Calculated properties

Task: estimate the r²SCAN result for a Zn atom (neighbours O at 1.92, 1.93, 1.98 and 2.16 Å; nearest metal Ga at 2.86 Å; 5.1 Å from the defect) at an O vacancy (charge +1; the missing O was bonded to 1 Ga and 3 Zn; nearest metals Ga at 1.6 Å, Zn at 2.3 Å, Zn at 2.4 Å, Zn at 2.5 Å and Ga at 3.5 Å) in amorphous Ga-Zn-O with Ga:Zn = 1:2 (remark: not checked against measurements; a learned potential made the glass; the isotropic part lacks core polarization; this form is never the stable one in HSE06).
Answer: isotropic ⁶⁷Zn hyperfine coupling 9.9 MHz, principal ⁶⁷Zn hyperfine value (smallest in size) 8.8 MHz, principal ⁶⁷Zn hyperfine value (middle in size) 9.5 MHz and principal ⁶⁷Zn hyperfine value (largest in size) 11.4 MHz

Task: estimate the r²SCAN result for a Zn atom (neighbours O at 1.89, 1.93, 2.01 and 2.05 Å; nearest metal In at 3.08 Å; 4.38 Å from the defect) at an O vacancy (charge +1; the missing O was bonded to 1 Ga and 3 Zn; nearest metals Ga at 1.7 Å, Zn at 2.1 Å, Zn at 2.4 Å, Zn at 2.7 Å and Zn at 3.3 Å) in amorphous multicomponent oxide with In, Ga and Zn cations in a mole ratio of 1:3:6 (remark: not checked against measurements; a learned potential made the glass; the isotropic part lacks core polarization; this form is never the stable one in HSE06).
Answer: isotropic ⁶⁷Zn hyperfine coupling 24.1 MHz, principal ⁶⁷Zn hyperfine value (smallest in size) 23.1 MHz, principal ⁶⁷Zn hyperfine value (middle in size) 23.5 MHz and principal ⁶⁷Zn hyperfine value (largest in size) 25.9 MHz